First-principles data

Calculations on an inhibitor layer of ethanol (bound by EtOH → C2H5O* + ½ H2) on Mo(110) (clean surface) (1.54 nm² cell) with RPBE//r2SCAN+rVV10 (remark: r2SCAN+rVV10 missed its lab check on layers' densities and losses) yield a saturation coverage (until sites run out or further molecules gain over 1.3 eV less than the first) of 5.2 molecules per nm².
With rev-vdW-DF2//r2SCAN+rVV10, we obtain for the reaction H2 → H* + H* on Co(0001) (clean surface) (0.84 nm² cell) (remark: r2SCAN+rVV10 missed its lab check on barriers) an activation barrier (from the adsorbed state) of 0.06 eV and a transition-state energy (relative to the separated reactants) of -0.21 eV.
Calculations on a surface Ni atom (bonded to 6 Al and 4 Ni, and to O of the adsorbate; 0.2 Å below the adsorbate-free surface's top heavy atom) beside intact adsorbed OH on clean NiAl(110) surface (coverage 1.08 per nm²) with r2SCAN ΔSCF on r2SCAN+rVV10 geometries (remark: its lab check passed, but had no case like this) yield a core-level Ni 2p3/2 binding energy (from the Fermi level, calibrated to one measured line) of 852.27 eV, a core-level Ni 2p3/2 binding-energy shift (relative to the substrate's own line) of -0.60 eV, an initial-state part of the Ni 2p3/2 shift (relative to the substrate's own line) of -0.37 eV and a final-state (screening) part of the Ni 2p3/2 shift (relative to the substrate's own line) of -0.23 eV.
Calculations on a regular Al-O bond near the interface of Al2O3 on As-terminated In0.5Ga0.5As(001) (1.0 Å into the amorphous Al2O3 from interface 1, the upper As-terminated (001) face of In0.5Ga0.5As against Al2O3, total charge 0, reaction: Al-O + HF → Al-F + H-O) with RPBE (remark: one path at one site in one model; the bonds that change differ from those named; not checked against measurements) yield an energy of the initial state relative to the neutral site alone and HF in the gas of 0.27 eV, an energy of the transition state relative to the neutral site alone and HF in the gas of 1.46 eV and an energy of the final state relative to the neutral site alone and HF in the gas of 0.63 eV.
Calculations on the NCO⁺ + Si(NCO)2 + 2e⁻ fragmentation channel of gas-phase Si(NCO)3 under electron impact with ωB97M-V//ωB97X-D3(BJ) (remark: not checked against measurements) yield a thermochemical threshold energy at 0 K of 14.76 eV.
With ωB97M-V//r2SCAN+rVV10, we obtain for MeSO3H adsorbed on amorphous HfO2 with 6.7 OH per nm² (coverage 0.84 per nm², reacted: split into CH3SO3 (on Hf) and H (on O), 1 O-H bond opened) (remark: not checked against measurements; one small patch, and a learned potential made the glass; other products may be lower) a reactive adsorption energy from the gas (negative if exothermic) of -2.45 eV.
Calculations on interstitial Si in Rh2Si (Pnma) with PBEsol + dilute-defect thermodynamics (remark: not checked against measurements; a host atom left its site as it relaxed; may depend on the cell's size) yield an effective formation energy at low temperature (stoichiometric crystal) of 4.20 eV.
Calculations on PCl3 adsorbed on SiOCH model surface of methylated a-SiO2 (2.8 Si-CH3/nm², 1.4 OH/nm²) (1.45 nm² cell) with transition-state theory on ωB97M-V//r2SCAN+rVV10 (remark: not checked against measurements; one patch of a glass that a learned potential made; the slab may have a lower form) yield a Arrhenius activation energy of molecular desorption (250 °C) of 0.46 eV, a log10 of the rate constant of molecular desorption in s⁻¹ (150 °C) of 10.6, a log10 of the rate constant of molecular desorption in s⁻¹ (250 °C) of 11.7, a log10 of the rate constant of molecular desorption in s⁻¹ (350 °C) of 12.4 and a log10 of the rate constant of molecular desorption in s⁻¹ (450 °C) of 12.8.
With transition-state theory on rev-vdW-DF2//r2SCAN+rVV10, we obtain for the reaction HfI4 → HfI3* + I* at a full inhibitor layer of ethanol (bound by EtOH → C2H5O* + ½ H2; 4.7 per nm²) on Cu(111) (clean surface) (1.48 nm² cell, gas at 10 Pa) (remark: not checked against measurements; a product has no bond to the surface, and might desorb; from a constrained structure, not a true saddle; includes a rearrangement of the surface; the inhibitors move aside, over an unknown barrier; with estimated vibrations) a log10 of the reverse rate constant in s⁻¹ (250 °C) of 2.2.
Calculations on an O atom (neighbours Ga at 1.89 Å (which has 4 O), Zn at 2.02 Å (4 O), In at 2.27 Å (6 O), In at 2.35 Å (6 O)) in non-crystalline In–Ga–Zn oxide with [In]:[Ga]:[Zn] = 2:1:1 (defect-free, quenched sample 6) with LAK ΔSCF on r2SCAN geometries (remark: not checked against measurements; a learned potential made the glass) yield a core-level O 1s binding-energy shift (relative to its element's mean in the defect-free film) of 0.00 eV.
With RPBE on rescaled r2SCAN geometries, we obtain for a free-standing 0.63 nm thick (110) film of RhAl (Pm-3m) (3 atomic layers, with 8 F atoms/nm² adsorbed in an ordered layer on the top face) a density of states at the Fermi level (per atom of the conductor) of 0.357 states/(eV atom).
Calculations on the saddle point of the gas-phase Si(CH3)3(OCH3) + c-(OSiH2OSiH2OSiH2OSiH2) → Si(CH3)3(OSiH2OSiH2OSiH2OSiH2OCH3) reaction (singlet path; second reactant: a molecular model of a siloxane ring of four Si; surface modeled: silica) with ωB97X-D3(BJ) yield a magnitude of the imaginary frequency of 110 cm-1 and a total Hirshfeld charge on the first reactant's atoms of 0.14 e.